Calculated properties

## cubic Sc2O3 (space group Ia-3), Zr on Sc's site, charge -1, on the Sc site with 6 O at 2.08 to 2.16 Å, atom: Sc with 6 O at 2.06 to 2.36 Å, 3.4 Å from the defect
r²SCAN ΔSCF results
remark: such values missed their lab check, which had only other elements
Sc 2p core-level shift relative to the same site in the perfect crystal: -1.88 eV
Sc 2p core-level binding energy shift relative to the average over Sc sites in the perfect crystal: -1.91 eV
initial-state term of ΔE<sub>B</sub>(Sc 2p) (defective minus perfect crystal, same site): -0.78 eV
final-state contribution to the Sc 2p core-level shift relative to the same site in the perfect crystal: -1.10 eV